DFT results

Calculations on a 3C-Ag (110) contact on hexagonal manganese telluride (0001) with r2SCAN+rVV10 with HSE06 band edges (remark: this method failed a lab check: a barrier's change between two metals on one substrate) yield a φ$_{Bn}$ of 0.946 eV and a φ$_{Bp}$ of 0.119 eV. Calculations on W$_{0.5}$Mo$_{0.5}$S$_2$/molybdenum diselenide bilayer with r2SCAN+rVV10 with HSE06 band edges (remark: this method failed a lab check: barrier for holes) yield a valence band discontinuity ΔE$_v$ (positive if higher in MoSe$_2$) of 0.473 eV.